Calculated properties

monoclinic HfO2 [P21/c], Ag on Hf's site, charge +2, spin 1/2, about C1 symmetry, nucleus: O with 1 Ag at 2.07 Å and 3 Hf at 2.17 to 2.36 Å, 2.71 Å from the atom with the most spin | HSE06 | isotropic ¹⁷O hyperfine coupling a: -5.26 MHz | axial ¹⁷O hyperfine coupling b (A∥ = a + 2b): -5.42 MHz | quadrupole coupling eQVzz/h of ¹⁷O: -7.60 MHz | field-gradient asymmetry η: 0.20 | net spin on the atom (in its Voronoi cell): 0.034 electrons | net s spin on the atom (in its PAW sphere): 0.001 electrons
bare tetragonal SrTiO3(001), SrO-ended, ordered monolayer of the amine C4H11N (R-NH2 → RNH2*, R = butyl), 3.3 molecules per square nanometre, with 1 in the computational cell | r²SCAN+rVV10 on rev-vdW-DF2 geometries (remark: not checked against measurements) | reaction energy per molecule (from the uncoated surface and the gas, negative if favourable): -1.13 eV
otherwise unpassivated GaAs(110) surface, reaction AsH2* + H* → AsH* + H2(g) (elimination from an adsorbed fragment; the group's H leaves with the other site's H, and its As atom bonds to that site) at two bonded surface atoms (Ga-AsH2 and As-H), periodic surface cell, 1.35 nm² | r²SCAN+rVV10 (remark: not checked against measurements) | reaction energy (to the separated products): 0.65 eV
regular C-C bond with added NH near the interface of SiO2 on the polar faces of 4H-SiC (model 4), 1.1 Å deep in 4H-SiC, interface 1, Si-face (0001) 4H-SiC/SiO2 | HSE06 (remark: one site in one model; a lower structure may be missing; the defect moves or rebonds away from this site; its depth differs with its charge; this method missed its lab check) | transition level above valence band of 4H-SiC (+1/0): 0.58 eV
trigonal Pd2Al3 [No. 164], freestanding 1.48-nm-thick (11-20)-oriented thin film, 7-monolayer film, J ∥ [0001], 300 K | PBEsol on rescaled r²SCAN geometries (remark: not checked against measurements) | ballistic conductance per width (Fermi level shifted by -0.2 eV): 10.3 G₀/nm | ballistic conductance per width (Fermi level shifted by -0.1 eV): 10.4 G₀/nm | ballistic conductance per width (Fermi level shifted by +0.1 eV): 10.0 G₀/nm | ballistic conductance per width (Fermi level shifted by +0.2 eV): 9.79 G₀/nm
IrO2 [P42/mnm], Rh migration by the vacancy mechanism, on Ir's site, paired with a vacancy of Ir | optB86b-vdW on r²SCAN geometries (remark: the same calculation in r2SCAN missed its lab check) | activation energy of diffusion at a fixed vacancy concentration: 4.36 eV
an O vacancy with added H near the interface of monoclinic HfO2(001) on amorphous SiO2, 0.6 Å into the amorphous SiO2 from interface 1 | r²SCAN (remark: one site in one model; a metastable level in HSE06; the passivant doesn't stay bonded at the defect; the same calculation in HSE06 missed its lab check) | transition level above valence band of monoclinic HfO2 (+2/+1): 0.87 eV
Re at an Ta site in a-Ta75Si25, mean of the per-site values | RPBE on r²SCAN geometries (remark: not checked against measurements; a learned potential made the glass) | substitution energy (against bulk Re and bulk Ta): -0.38 eV
N2 adsorbed on NH2/NH3-terminated GaN(0001), 3 NH2 and 1 NH3 per 4 top Ga atoms, molecularly adsorbed at 0.95 per nm² | rev-vdW-DF2//r²SCAN+rVV10 (remark: not checked against measurements; the slab has an unscreened polarization field) | adsorption energy (negative if bound): -0.09 eV
H2O adsorbate on Al/Cu-terminated θ-phase CuAl2(101) | detailed balance with unit sticking on r²SCAN+rVV10//rev-vdW-DF2 (remark: the same calculation in rev-vdW-DF2 missed its lab check on binding energies) | log10 of the desorption rate constant in s⁻¹ (200 °C): 9.0 | log10 of the desorption rate constant in s⁻¹ (300 °C): 10.0 | log10 of the desorption rate constant in s⁻¹ (400 °C): 10.8
Pt(001)/P4mm-BaTiO3(001)/Pt(001) junction in short circuit, 17 cation planes (BaO termination), fcc Pt in-plane strained to match the film, abrupt single-domain, top-side terminal cations entirely replaced by Sr, P down with the top interface on its tail side | TASK on r²SCAN+rVV10 geometries (remark: the same calculation in HSE06 missed its lab check) | electron barrier (interface that the polarization points away from): 1.09 eV | electron barrier (interface that the polarization points toward): 1.39 eV | hole barrier (interface that the polarization points away from): 1.54 eV | hole barrier (interface that the polarization points toward): 1.23 eV
rutile titanium dioxide, osmium atom occupying a titanium lattice site, M_tot = 0 μ_B at q = +4, M_tot = 1 μ_B at q = +3 | r²SCAN (remark: an unsure charge correction; depends on the cell's size; such values missed their lab check) | relaxation energy (charge +4, from the geometry of charge +3): 0.65 eV | Huang Rhys factor (charge +4, from the geometry of charge +3): 10 | effective phonon energy (charge +4, along the +4/+3 configuration coordinate): 52 meV | relaxation energy (charge +3, from the geometry of charge +4): 0.70 eV | Huang Rhys factor (charge +3, from the geometry of charge +4): 11 | effective phonon energy (charge +3, along the +4/+3 configuration coordinate): 52 meV